First-principles data

Compound & Theory & Computed band gap Eg of the bottom layer [eV] & Computed band gap Eg of the top layer [eV] \\
\hline
MgBr2/WTeSe van der Waals heterostructure & HSE06 with r²SCAN's spin-orbit shift & 1.49 & 5.90 \\
ZrS2/PdSe2 van der Waals heterostructure & HSE06 with r²SCAN's spin-orbit shift & 2.25 & 1.98 \\